First-principles data

HSE06 on r2SCAN geometries run on heavily Ga-doped 4H-SiC (P6_3mc) with 6.25% substitution on the C sublattice (3.0×10²¹ cm⁻³), periodic array of neutral dopants, site beside 4 Si (hexagonal), at the undoped r2SCAN lattice, site symmetry 3m, no spin-orbit coupling (remark: not checked against measurements; another form is close in energy, and other methods may prefer it; the valence band edge is ill-defined) finished: calculated mean energy of the third-lowest minority-spin impurity band in the gap (above the valence band edge) = 2.30 eV, calculated bottom of the third-lowest minority-spin impurity band in the gap (above the valence band edge) = 1.09 eV, calculated top of the third-lowest minority-spin impurity band in the gap (above the valence band edge) = 3.13 eV, filling of the third-lowest minority-spin impurity band in the gap = 22 %, share on Ga of the third-lowest minority-spin impurity band in the gap = 37 %, share on Ga's neighbors of the third-lowest minority-spin impurity band in the gap = 32 %